Calculated properties

compound  space group  functional  volume [Å³/atom]
C₄F₄S₃  P1̄  rVV10  16
NaS₂Tl₃  P4̄m2  r2SCAN  31
La₂SiZn₃  Fmmm  PBEsol  22
BiHf₄In  Cmmm  GAM  23